Simulation summary

At the GGA-PBEsol level, wurtzite-type Al0.67Sc0.33N containing Ti at 6.25% of cation sites and charge-balancing cation vacancies at 2.08% of cation sites (stress-free, one quasi-random Al28Sc16Ti3N48 cell, uniform polarization reversal through the layered hexagonal structure) (remark: not checked against measurements) shows a ferroelectric switching barrier of 19.5 meV per formula unit, an energy of the switched state referenced to the as-built state, dopants staying on the same sites of 9.9 meV per formula unit and a ½ΔP on switching, c-axis component of 81.8 μC/cm².

At the r2SCAN+rVV10 level, polar orthorhombic (Pca21) ZrO2 with Gd on 6.25% of the cation sites and Nb on 6.25% of the cation sites (stress-free, one quasi-random Zr28Gd2Nb2O64 cell, uniform polarization reversal with oxygen crossing the cation planes, through Pbcm) (remark: not checked against measurements) shows a ferroelectric switching barrier of 119.9 meV per formula unit, an energy of the switched state referenced to the as-built state, dopants staying on the same sites of 0.9 meV per formula unit and a ½ΔP on switching, c-axis component of 66.3 μC/cm².